Simulation summary

Formula, System, Functional, Remark, Result
polar orthorhombic (Pca21) HfO2 with Ti on 6.25% of the cation sites, "(001) film at -2% biaxial strain, one quasi-random Hf30Ti2O64 cell, uniform polarization reversal through the tetragonal structure", r²SCAN+rVV10, -, cell volume per cation at the saddle point 31.94 Å3; calculated energy gap (at the transition state) 3.45 eV
polar orthorhombic (Pca21) HfO2 with Al on 6.25% of the cation sites and compensating vacancies on 1.56% of the O sites, "(111) film at -2% biaxial strain, one quasi-random Hf30Al2O63 cell, uniform polarization reversal with the polar and spacer layers swapping roles", r²SCAN+rVV10, the polar phase is strongly distorted; the band's highest image may be no saddle, cell volume per cation at the saddle point 33.29 Å3; calculated energy gap (at the transition state) 4.48 eV
"Al/Ta co-substituted Pca2₁ Hf0.5Zr0.5O2 (Al on 6.25% of cation sites, Ta on 6.25% of cation sites)", "stress-free, Hf14Zr14Al2Ta2O64 SQS supercell, one configuration", r²SCAN+rVV10, -, cell volume normalised by the number of cation sites 33.07 Å3; mean displacement of the anions along the polar axis from the cubic fluorite positions 0.257 Å
magnesium-doped tetragonal HfO2 (space group P42/nmc) with Mg on 3.12% of its cation sites and compensating vacancies on 1.56% of its O sites, "in-plane lattice fixed to the polar phase's (111) plane at +2% biaxial strain, most stable orientation of this phase, one Hf31MgO63 special quasirandom structure", r²SCAN+rVV10, "the tetragonal cell is distorted, and is tetragonal only on average", "cell volume normalised by the number of cation sites 33.61 Å3; σ_∥ (mean in-plane stress, tensile positive) 2.2 GPa"
polar orthorhombic Hf0.5Zr0.5O2 (space group 29) with a cation-site Sn fraction of 6.25%, "(111) film, in-plane biaxial strain 0%, a single quasi-random Hf15Zr15Sn2O64 configuration", r²SCAN+rVV10, -, "cell volume normalised by the number of cation sites 33.49 Å3; mean displacement of the anions along the polar axis from the cubic fluorite positions 0.281 Å; σ_∥ (mean in-plane stress, tensile positive) -0.2 GPa"
layered hexagonal (held flat) GaN with Hf on 12.5% of the cation sites and compensating vacancies on 4.17% of the cation sites, "stress-free, one quasi-random Ga40Hf6N48 cell", r²SCAN+rVV10, -, cell volume normalised by the number of cation sites 22.83 Å3; c/a lattice parameter ratio 1.400
"AlN (wurtzite), Gd content 8.33% of cation sites", "cell relaxed to zero stress, single Al44Gd4N48 SQS, lowest-energy polarization inversion path found with no imposed uniformity, 48 f.u.", r²SCAN+rVV10, 4f levels left out, cell volume per cation at the saddle point 22.29 Å3; axial ratio c/a of the saddle-point configuration 1.602; calculated energy gap (at the transition state) 3.78 eV
wurtzite ZnO with In on 4.17% of the cation sites and compensating vacancies on 2.08% of the cation sites, "stress-free, one quasi-random Zn45In2O48 cell, lowest unconstrained path found for polarization reversal in 48 formula units", r²SCAN+rVV10, -, cell volume per cation at the saddle point 24.13 Å3; axial ratio c/a of the saddle-point configuration 1.600; calculated energy gap (at the transition state) 1.08 eV
antipolar orthorhombic (Pbca) ZrO2 with Ge on 6.25% of the cation sites, "clamped to the polar phase's (111) plane at +3% biaxial strain, in its own lowest orientation, one quasi-random Zr30Ge2O64 cell", r²SCAN+rVV10, -, "cell volume normalised by the number of cation sites 34.72 Å3; σ_∥ (mean in-plane stress, tensile positive) 9.7 GPa"
HfO2 in the tetragonal P42/nmc phase, "epitaxially strained to the (011) plane of the polar phase at +2% biaxial strain, in its own lowest-energy orientation", r²SCAN+rVV10, "the tetragonal cell is distorted, and is tetragonal only on average", "cell volume normalised by the number of cation sites 33.77 Å3; σ_∥ (mean in-plane stress, tensile positive) 3.1 GPa"
t-phase Hf0.5Zr0.5O2 (space group P42/nmc) with 3.12 cation% Gd and 3.12 cation% Ta, "stress-free, Hf15Zr15GdTaO64 SQS supercell, one configuration", r²SCAN+rVV10, -, cell volume normalised by the number of cation sites 33.46 Å3
polar orthorhombic (Pca21) HfO2 with Ti on 6.25% of the cation sites, "stress-free, one quasi-random Hf30Ti2O64 cell, uniform polarization reversal through the tetragonal structure", r²SCAN+rVV10, -, cell volume per cation at the saddle point 33.11 Å3; calculated energy gap (at the transition state) 3.63 eV
zinc-blende phase of Al0.67Sc0.33N in which magnesium substitution for 12.5% of the cations is compensated by vacancies on 4.17% of the nitrogen sublattice, "stress-free, Al26Sc16Mg6N46 SQS supercell, one configuration", r²SCAN+rVV10, -, cell volume normalised by the number of cation sites 24.25 Å3
tetragonal (P42/nmc) ZrO2 with Li on 6.25% of the cation sites and compensating vacancies on 4.69% of the O sites, "stress-free, one quasi-random Zr30Li2O61 cell", r²SCAN+rVV10, -, cell volume normalised by the number of cation sites 33.34 Å3
antipolar orthorhombic (Pbca) ZrO2 with Sr on 9.38% of the cation sites and compensating vacancies on 4.69% of the O sites, "stress-free, one quasi-random Zr29Sr3O61 cell", r²SCAN+rVV10, -, cell volume normalised by the number of cation sites 34.71 Å3
NaCl-type GaN with 12.5% Mg and 12.5% Ti substitution on the cation sublattice, "stress-free, Ga36Mg6Ti6N48 SQS supercell, one configuration", r²SCAN+rVV10, -, cell volume normalised by the number of cation sites 18.92 Å3